Calculated properties

DFT (r2SCAN) gives La₅Cu₄AuAl₁₅ [No. 107] an average partial charge on lanthanum by Bader partitioning of 1.38 e, an average partial charge on copper by Bader partitioning of -2.21 e, an average partial charge on gold by Bader partitioning of -3.07 e and an average partial charge on aluminum by Bader partitioning of 0.33 e. DFT (r2SCAN) predicts that Mg₂Co₃Ge [No. 194] has an average partial charge on magnesium by Bader partitioning of 1.59 e, an average partial charge on cobalt by Bader partitioning of -0.75 e and an average partial charge on germanium by Bader partitioning of -0.94 e. DFT (r2SCAN) gives ScTiGe [No. 189] an average partial charge on scandium by Bader partitioning of 1.43 e, an average partial charge on titanium by Bader partitioning of 0.83 e and an average partial charge on germanium by Bader partitioning of -2.26 e. DFT (r2SCAN) gives Mg₂NiAu₈ [No. 71] an average partial charge on magnesium by Bader partitioning of 1.66 e, an average partial charge on nickel by Bader partitioning of 0.34 e and an average partial charge on gold by Bader partitioning of -0.46 e. DFT (r2SCAN) predicts that Ca₃Pt₂As₃ [No. 63] has an average partial charge on calcium by Bader partitioning of 1.44 e, an average partial charge on platinum by Bader partitioning of -1.06 e and an average partial charge on arsenic by Bader partitioning of -0.73 e. DFT (r2SCAN) gives ScB12 [Fm-3m] an average partial charge on scandium by Bader partitioning of 1.77 e and an average partial charge on boron by Bader partitioning of -0.15 e. DFT (r2SCAN) predicts that Ca3PtIn5 [P-62m] has an average partial charge on calcium by Bader partitioning of 1.35 e, an average partial charge on platinum by Bader partitioning of -1.57 e and an average partial charge on indium by Bader partitioning of -0.50 e. r²SCAN+rVV10 predicts that KSmSe₂ [No. 166] has an average partial charge on potassium by Bader partitioning of 0.80 e, an average partial charge on samarium by Bader partitioning of 1.88 e and an average partial charge on selenium by Bader partitioning of -1.34 e.